Calculated properties

- gaseous ScH(tBu)2⁺, doublet, cation of: bis(tert-butyl)hydridoscandium: ωB97X-D3(BJ) E_ZPE 6.651 eV
- cubic tantalum carbide, S dopant on a Ta site (STa): PBEsol (remark: not checked against measurements) lowest eigenvalue of the elastic dipole tensor (positive for lattice expansion) -2.8 eV, second-largest principal component of the elastic dipole tensor (positive if the defect expands the lattice) -2.8 eV, maximum eigenvalue of the elastic dipole tensor P_ij (positive = expansive) -0.4 eV
- Mn_Ni at the NiSi₂(111) (Si-terminated)/TiN(111) (Ti-terminated) coincidence interface, interfacial solute density of one atom per 0.88 nm², 7:12 surface cells in coincidence at 10.9°, TiN side strained by -2.8% and -2.8%: r2SCAN (remark: this method missed its lab check; an idealized interface, with no sites tried inside the TiN; the conductor would break within itself first) effect of solute on work of separation, per solute atom, Rice-Wang (positive = cohesion-enhancing, negative = embrittling), TiN-side fracture surface carrying the solute 2.40 eV, ΔW_sep (solute on the TiN fracture surface) 0.44 J/m²
- theta-Al2O3 [C2/m], Ga on Al's site next to Mg on Al's site, charge +1, spin 1, on the Al site with 4 O at a mean 1.77 Å and the Al site with 6 O at a mean 1.93 Å, about C1 symmetry: HSE06 N↑ − N↓ summed over all Al atoms -0.03 electrons, N↑ − N↓ summed over all Ga atoms 0.00 electrons, N↑ − N↓ summed over all Mg atoms -0.01 electrons, N↑ − N↓ summed over all O atoms 2.04 electrons
- outward O diffusion at Rh(111), 5.3 oxygen adatoms per square nanometer (3 per cell), all left on the surface but the most weakly bound, which reaches its best buried site no deeper than 2.15 Å from its best site 2.15 to 4.3 Å down: r²SCAN+rVV10 on rescaled rev-vdW-DF2 geometries (remark: not checked against measurements; the slab may have a lower magnetic state; not the effective barrier, as the route passes a lower minimum that would trap the atom) E_TS − E_IS without zero-point energy 1.69 eV
- one neon atom on suspended monolayer 1H-MoSe₂ with a single top-side selenium vacancy, activated complex for permeation: r²SCAN+rVV10 (remark: bonds of the sheet break open; new bonds form within the sheet) pore widening as mean in-plane displacement of the nearest Se atoms away from the guest 0.61 Å, max. atomic displacement (sheet) 1.61 Å, energy cost of deforming the sheet 4.83 eV, total spin magnetic moment 0.00 μ_B, largest opposing on-site moment, absolute value inside the PAW augmentation sphere 0.73 μ_B, magnitude of the largest atomic moment in its PAW sphere 0.73 μ_B
- orthorhombic ordered Mg₀.₅Zn₀.₅O [Pmc2₁], Ba dopant on a Mg site (BaMg), alloy with an ordered atomic arrangement: HSE06 (remark: the host's gap may be too narrow) (+1/0) defect level above the top of the valence band 0.20 eV, (+1/0) defect level below the bottom of the conduction band 3.67 eV
- gaseous P(NH2)3, name: triaminophosphine: G0W0@ωB97X-D3(BJ)//ωB97X-D3(BJ) BE of occupied level 7 (levels counted from the highest, degeneracies grouped) 16.6 eV, BE of occupied level 8 (levels counted from the highest, degeneracies grouped) 17.2 eV, BE of occupied level 9 (levels counted from the highest, degeneracies grouped) 19.4 eV
- an O vacancy near the interface of HfO2/SiO2 on Si(110), 1.2 Å into the amorphous SiO2 from interface 1, the upper (110) face of Si against SiO2, at a site bonded to 2 Si, Fermi level at the VBM of Si, against O2 molecules: HSE06 (remark: one site in one model; not converged with the cell's size; not checked against measurements) formation energy of the +1 charge state 6.12 eV
- rhenium cluster containing 2 atoms on alpha-cristobalite SiO₂(101), single silanol density 4.9 per nm², prior to any reaction with the substrate: r²SCAN+rVV10 (remark: this method missed its lab check; rests on an intact structure that is metastable against reacting with the surface) energy of the heaped or upright form relative to the flat-lying form -0.22 eV
- regular Ge-Ge bond with added H near the interface of nitrided GeO₂ on Ge(001), located in Ge, interface 2 at a distance of 1.1 Å: HISS (remark: one site in one model; a metastable level in HSE06; the passivant doesn't stay bonded at the defect; the defect moves or rebonds away from this site; the same calculation in HSE06 missed its lab check) trap energy E_T − E_V for the +1/0 transition, referenced to the Ge valence band 0.71 eV
- gas-phase protolysis Pt(MeCp)(CH3)3 + HN(CH3)2 → Pt(N(CH3)2)(MeCp)(CH3)2 + CH4: ωB97X-D3(BJ) ΔS_rxn at 298 K and 1 bar -53.6 J/(mol K)
- TiF₄ + CH₃CH₂OH → Ti(CH₃CH₂O)F₃ + HF (gas-phase protonolysis): ωB97M-V//ωB97X-D3(BJ) (remark: this method missed its lab check on activation energies; the saddle lies below the separated products) 298 K activation enthalpy for the singlet channel measured from the separated-reactant asymptote 14.8 kJ mol⁻¹
- In-Ga-Zn oxide (amorphous, 3:2:1 metal atomic ratio), O atom (bonded to 2 Ga and 1 Zn; 3.32 Å from the defect) at interstitial H (charge +1; as a hydroxyl; nearest metals Zn at 2.4 Å, In at 2.5 Å, Zn at 2.5 Å, Ga at 2.6 Å and Zn at 2.7 Å): r2SCAN (remark: not checked against measurements; a learned potential made the glass; without the cell's charged background, about 0.2 eV higher per unit of positive charge; with the core hole its sign may differ) initial-state O 1s binding energy relative to the average for oxygen in the defect-free film 0.25 eV, initial-state O 1s core-level binding energy shift relative to the same atom in the defect-free structure 0.12 eV
- bilayer of α-In2Se3-type Al2Te3 (fourfold side up) on α-In2Se3-type Al2Te3 (fourfold side down) with its upper layer shifted 5/12 of the cell's long diagonal from AbBcA AcBbA stacking, sites lettered from the bottom, anions in capitals, AbBcA BaCcB is at 1/3: r²SCAN+rVV10 (remark: not checked against measurements) total energy relative to the AbBcA BaCcB stacking 10.14 meV per unit cell, interlayer distance between facing atomic planes 3.567 Å, change in electrostatic potential from the bottom vacuum to the top vacuum 33.9 mV
- clean β-Si₃N₄(0001) surface, Si atom (bonded to 3 C and N; Si-C 1.85 to 1.89 Å, Si-N 1.89 Å) of intact adsorbed SiMe3(NHSiMe3), adsorbed at a surface density of 0.67 × 10¹⁴ per cm²: HSE06 ΔSCF on r²SCAN+rVV10 geometries (remark: not checked against measurements; the surface is metastable, as it has a lower form; at best metastable, as a reacted form is lower) core-level Si 2p3/2 binding-energy shift relative to Si bonded to N and 3 C in gaseous SiMe3(NHSiMe3) 1.40 eV